With r2SCAN meta-GGA, we obtain for an In atom (bonded to 4 O; 3.19 Å from the defect) at an O vacancy (charge 0; the missing O was bonded to 1 In and 1 Ga; nearest metals In at 1.6 Å, Ga at 1.6 Å, In at 3.2 Å, Zn at 3.6 Å and Ga at 3.8 Å) in a-InGaZnO$_{4}$ at a low density of 4.75 g/cm³ (remark: such values missed their lab check, which had only other elements; a learned potential made the glass; the sign means little, as η is near 1) a quadrupole coupling C_Q of ¹¹⁵In of -198 MHz and a field-gradient asymmetry η of 0.94.